Simulation summary

Crystal  Case  Functional  Remark  Energy change on adsorption of the intact reactant (negative if bound) [eV]  Relative energy of the separated products (separated reactants = 0) [eV]  Reaction energy ΔEr (free reactants to adsorbed products, desorption excluded) [eV]  Desorption energy E_des of the volatile product [eV]
α-cristobalite SiO2(101) with 4.9 single silanols per nm²  etch step (*O)ZrF3 + HCl(g) → *OH + ZrClF3(g) (HCl breaking the last Zr-O back bond; once the site has reacted with 2 HF; Zr in place of the reacting Si atom; the site also has a dative bond to *OH), 1.63 nm² cell  HSE06-D3(BJ)//r2SCAN+rVV10 with a ωB97M-V cluster correction  not checked against measurements  -0.32  1.31  -0.28  1.59